Simulation summary

## amorphous SiO2 with 4.1 Si-CH3 per nm², C atom (in C5H10O2; bonded to 3 H and C; one of 3 alike) of reacted tBuCOOH (turned into C6H13O2 (with CH3 from the slab, on Si)), coverage 0.69 per nm²
PBEsol ΔSCF on r2SCAN+rVV10 geometries results
remark: not checked against measurements; one small patch, and a learned potential made the glass; other products may be lower
core-level C 1s binding-energy shift (relative to C bonded to 3 H and C in gaseous tBuCOOH, a mean over 3 such atoms): -1.18 eV